Crystal & Case & Theory & Remark & Result \\
\hline
dissociation of adsorbed CH$_2$CHCHCH$_2$ into adsorbed CH$_2$CHCHCH and H on the N/Ti-terminated TiN(100) surface & - & RPBE//rev-vdW-DF2 & not checked against measurements & reaction energy with each species adsorbed separately 1.33 eV \\
H-transfer step from adsorbed CH$_3$CH to the Ru(10$\bar{1}$5) surface, CH$_3$CH* → CH$_3$C* + H* & - & r2SCAN+rVV10//rev-vdW-DF2 & not checked against measurements & reaction energy with each species adsorbed separately -0.66 eV \\
step in which adsorbed CH$_3$C(CH$_2$)CH$_2$ and adsorbed O react to give adsorbed CH$_3$C(CH)CH$_2$ and adsorbed OH on Mo(110) & - & r2SCAN+rVV10//rev-vdW-DF2 & not checked against measurements & reaction energy with each species adsorbed separately 0.76 eV \\
clean (111) surface of copper & reaction [C4H9O3P]H* + RuCp2 → [C4H9O3P]Ru(C5H5)* + CpH (RuCp2 = bis(cyclopentadienyl)ruthenium) at a full inhibitor layer of butylphosphonic acid (bound by BuPO3H2 → PC4H10O3* + ½ H2; 5.4 per nm²), less one molecule per cell,, lateral cell area: 1.48 nm² & rev-vdW-DF2//r2SCAN+rVV10 & not checked against measurements; the reference layer relaxed to a lower form & ΔE$_{rxn}$ (separated reactants → adsorbed products) 2.17 eV; E(separated products) − E(separated reactants) 3.53 eV \\
a-MgSiO$_3$ & reaction Si-O + H2O → Si-OH + H-O of one molecule with one Si-O bond, lowest value found among bonds of this type & PBE0-D3(BJ) on r2SCAN+rVV10 geometries & the same calculation in r2SCAN+rVV10 missed its lab check on reaction energies; a learned potential made the glass; the search is unsure in glasses with a metal & energy of reaction from the separated gas molecule and glass, negative when energetically favored -0.93 eV \\
dissociation of adsorbed N(CH$_3$)$_3$ into adsorbed CH$_3$N(CH$_2$)CH$_3$ and H on the Al/Rh-terminated RhAl(110) surface & - & RPBE//rev-vdW-DF2 & not checked against measurements & reaction energy with each species adsorbed separately 0.23 eV \\
methylated a-SiO$_2$ representing SiOCH, with surface densities of 2.8 nm⁻² for Si-CH$_3$ and 1.4 nm⁻² for OH & reaction O-H* + SiH2(NEt2)2 → O-SiH2(NEt2)* + HNEt2 (SiH2(NEt2)2 = bis(diethylamino)silane) at a full inhibitor layer of (dimethylamino)trimethylsilane (bound by SiMe3(NMe2) + H* → SiC3H9* + C2H7N; 0.7 per nm²), lateral cell area: 1.45 nm² & r2SCAN+rVV10 & not checked against measurements; one patch of a glass that a learned potential made; the slab may have a lower form & E(separated products) − E(separated reactants) -0.35 eV \\
amorphous MoO3 with 4.1 OH per nm² (a model of molybdenum's native oxide) & reaction hexyne → C6H10* (in which its C bonds to the surface's O; hexyne = 3-hexyne), 1.46 nm² cell & HSE06-D3(BJ)//r2SCAN+rVV10 & not checked against measurements; one patch of a glass that a learned potential made; the path was followed in a higher electronic state & ΔE$_{rxn}$ (separated reactants → adsorbed products) -2.34 eV \\
bond cleavage in CH$_3$C(CH$_2$)CH$_3$* yielding CH$_3$C(CH$_2$)CH$_2$* and H* on the Mo/N-terminated (001) facet of β-phase Mo$_2$N & - & rev-vdW-DF2 & not checked against measurements & reaction energy with each species adsorbed separately -0.39 eV \\
amorphous HfO$_2$ with 6.7 OH per 100 Å² of surface & reaction O-H* + Ru(EtCp)2 → O-Ru(EtCp)* + EtCpH (Ru(EtCp)2 = bis(ethylcyclopentadienyl)ruthenium) at a full inhibitor layer of bis(dimethylamino)dimethylsilane (bound by SiMe2(NMe2)2 + H* → SiC4H12N* + C2H7N; 1.7 per nm²), lateral cell area: 1.19 nm² & ωB97M-V//r2SCAN+rVV10 & not checked against measurements; a surface atom is drawn up, over an unknown barrier; one patch of a glass that a learned potential made; the separated products may be too high & E(separated products) − E(separated reactants) 3.58 eV \\
NH$_2$/NH-terminated amorphous Si$_3$N$_4$ (4.3 NH$_2$/nm², 4.3 NH/nm²) & reaction [C5H7O2]* + Hf(NO3)4 → NO3* + [C5H7O2]Hf(NO3)3 at a full inhibitor layer of acetylacetone (enol) (bound by Hacac + NH2* → C5H7O2* + NH3; 3.4 per nm²), lateral cell area: 1.16 nm² & r2SCAN+rVV10 & not checked against measurements; its edge-sharing tetrahedra may be unusually reactive; one patch of a glass that a learned potential made; the slab has a lower form & ΔE$_{rxn}$ (separated reactants → adsorbed products) -0.69 eV; E(separated products) − E(separated reactants) -0.65 eV \\
clean (110) surface of tungsten & reaction Mo(CO)6 → Mo(CO)5* + CO* at a full inhibitor layer of 3-hexyne (bound by hexyne → C6H9* + ½ H2; 3.4 per nm²), lateral cell area: 1.48 nm² & r2SCAN+rVV10 & not checked against measurements; other bonds change too & ΔE$_{rxn}$ (separated reactants → adsorbed products) 0.40 eV \\
splitting of surface-bound CoCl into adsorbed cobalt and chlorine atoms on Co(0001) & - & r2SCAN+rVV10//rev-vdW-DF2 & this method puts whole depositions too far uphill & reaction energy with each species adsorbed separately -0.17 eV \\
reaction Rh(C2H4)2(Cp)* → Rh(cyclo[CCHCHCHCH])(C2H4)2* + H* on Rh(111) & - & r2SCAN+rVV10//rev-vdW-DF2 & this method puts whole depositions too far uphill; the slab's lower magnetic state isn't used & reaction energy with each species adsorbed separately -1.95 eV \\
reaction MoCp2* → Mo(cyclo[CCHCHCHCH])(Cp)* + H* on Si-terminated tetragonal MoSi2(112) & - & RPBE//rev-vdW-DF2 & this method puts whole depositions too far uphill & reaction energy with each species adsorbed separately -0.94 eV \\
SiF$_2$I_ads → SiFI_ads + F_ads on silicon-terminated TiSi$_2$(111) with the C54 structure & - & rev-vdW-DF2 & not checked against measurements & reaction energy with each species adsorbed separately 0.39 eV \\